Simulation summary

TiNb2HfO8 (space group Pmm2, no. 25) by PBEsol+DMFT => maximum long-time d-shell magnetic moment in the paramagnetic phase 0.164 μ_B, max. instantaneous d moment 1.449 μ_B